According to r2SCAN+rVV10, the band of the symmetric C-H stretch of CH3 bonded to Al (one mode per cell) at the reacting site after the step O-H* + O-AlMe2* → (O)2AlMe* + CH4 (earlier: AlMe3 monomer binds at O-H and loses Me as CH4) on amorphous InGaZnO4 with 6.9 OH per nm² (1.2 nm² cell) (remark: one small patch, and a learned potential made the glass; noisy force constants; the product may have lower forms) has a Cartesian interatomic force constant along the bond of 29.8 eV/Å².